AlInAsP (Pmm2, orthorhombic) by PET-OMat-S (machine-learned potential) → compression modulus 63 GPa
CdLi<sub>2</sub>SiSe<sub>4</sub> (I-4, tetragonal) by r2SCAN meta-GGA → compression modulus 36 GPa
Ni<sub>3</sub>SO<sub>6</sub> (R3, rhombohedral) by DFT (PBEsol) (remark: not the ground state) → compression modulus 170 GPa
WFeSr<sub>3</sub>O<sub>7</sub> (I4mm, tetragonal) by SevenNet-l3i5 (machine-learned potential) → compression modulus 112 GPa